Simulation summary

r²SCAN run on Cr₂Pd₈As [Immm, orthorhombic] finished: density of states at the Fermi energy = 0.61 per eV per atom
r2SCAN+rVV10 run on Rb₅NbS₄Cl₂ [Amm2, orthorhombic] finished: computed minimum direct energy gap = 2.84 eV
r²SCAN run on V₄GeC₂As [P6̄m2, hexagonal] finished: Ge-site Vzz = -17.1 ×10²¹ V/m², asymmetry parameter η of the Ge EFG tensor = 0.00, magnitude of the Ge quadrupole coupling constant = 81.0 MHz, max. NQR freq. (Ge) = 13.5 MHz, C-site Vzz = 0.19 ×10²¹ V/m², asymmetry parameter η of the C EFG tensor = 0.00
r2SCAN+rVV10 run on Cs₂SnNb₆Cl₁₈ [R3̄, rhombohedral] finished: E_f = -1.7 eV/atom